monoclinic (P21/c) Hf0.5Zr0.5O2 with Ga on 12.5% of the cation sites and Nb on 12.5% of the cation sites, stress-free, one quasi-random Hf12Zr12Ga4Nb4O64 cell; HSE06 (remark: not checked against measurements); theoretical band gap (counting any defect levels) 4.63 eV
tetragonal (P42/nmc) Hf0.5Zr0.5O2 with Ce on 6.25% of the cation sites, clamped to the polar phase's (001) plane at -1% biaxial strain, in its own lowest orientation, one quasi-random Hf15Zr15Ce2O64 cell; LDA (remark: not checked against measurements); theoretical band gap (counting any defect levels) 2.51 eV